We ran LDA on a two-dimensional crystal of WMoS4 (+1% biaxial strain in its plane) and found that its strain energy Es is 2.857 meV per atom and its mean in-plane 2D stress (positive = tensile) is 1.792 N/m.